r2SCAN+rVV10 run on SiO2 (amorphous, 4.1 surface OH per nm²), surface O atom (bonded to Si, and to W of the adsorbate; 0.5 Å below the adsorbate-free surface's top heavy atom; one of 2 alike) beside the adsorbed product of the step O-H* + O-WCl5* → (O)2WCl4* + HCl (earlier: WCl6 binds at O-H and loses Cl as HCl), adsorbate coverage of 0.69 per nm² (remark: one small patch, and a learned potential made the glass; the surface is metastable, as it has a lower form; the product may have lower forms) finished: length of the O–Si bond = 1.64 angstrom, surface–adsorbate O–W bond length = 1.89 angstrom